crystal  functional  breaking C-H bond distance at the TS [Å]  length of the forming H-O bond in the transition state [Å]  modulus of the imaginary harmonic frequency of the transition structure on a rigid slab [1/cm]  Q_ads^TS (Bader, net) [e]  ZPE correction to the forward barrier [eV]
*CH₂C + *O → *CHC + *OH on Ru(10-15)  rev-vdW-DF2  1.57  1.40  1564  -1.36  -0.12